Calculated properties

When MgB2O4 (space group Pbcn) is calculated with r2SCAN, the me* is 0.50 m_0. We ran r2SCAN on Mg₂ZnAl₉ (space group P4/mmm) and found that its lightness (L*) is 95, its CIE 1976 a* coordinate is -1, its b* value is -1 and its C*ab is 2. When KMgH2F (space group P4/mmm) is calculated with r2SCAN, the Mg quadrupolar coupling constant CQ (absolute value) is 0.305 MHz, the highest-frequency Mg NQR line is 0.091 MHz, the principal component of the electric field gradient at the hydrogen site is 0.56 ×10²¹ V/m², the (Vxx − Vyy)/Vzz at the H site is 0.06, the H quadrupolar coupling constant CQ (absolute value) is 0.039 MHz and the highest-frequency H NQR line is 0.029 MHz. We ran r2SCAN + spin-orbit coupling on C₁₂H₁₀Br₂N₂ (space group P2₁/c) and found that its r2SCAN-calculated gap including spin-orbit effects is 3.14 eV. When NbNi15Sn4 (space group P4/mmm) is calculated with r2SCAN, the mean Bader basin volume V_Bader of Nb is 12.2 Å³, the mean Bader basin volume V_Bader of Ni is 11.8 Å³ and the mean Bader basin volume V_Bader of Sn is 14.8 Å³. We ran r2SCAN on LaPd₄P₂ (space group P4₂/mnm) and found that its imaginary part of the interband dielectric function at 0.5 eV is 46, its imaginary part of the interband dielectric function at 0.75 eV is 34, its imaginary part of the interband dielectric function at 1 eV is 32, its imaginary part of the interband dielectric function at 1.25 eV is 23, its imaginary part of the interband dielectric function at 1.5 eV is 19 and its imaginary part of the interband dielectric function at 2 eV is 14. When Cs₂LaPu₃O₁₂ (space group C2/m) is calculated with r2SCAN, the me* is 3.20 m_0. We ran r2SCAN on RbPbPdF₆ (space group Imma) and found that its average volume per atom is 17.8 Å³ per atom.